Calculated properties

1. Ni6AlGaSi4 (space group P6/mmm): rVV10 formation energy -0.40 eV/atom
2. tetragonal NbAlW2Ru4Co8 (space group I4mm, #107): SevenNet-l3i5 (machine-learned potential) formation energy -0.12 eV/atom
3. trigonal Nb10Pb7 (space group P-31m, #162): HSE06 formation energy 0.20 eV/atom
4. MgPb2I6 (space group C2/m): MS-PBEl (remark: doubtful: it includes the strain energy of another functional's geometry) formation energy -0.79 eV/atom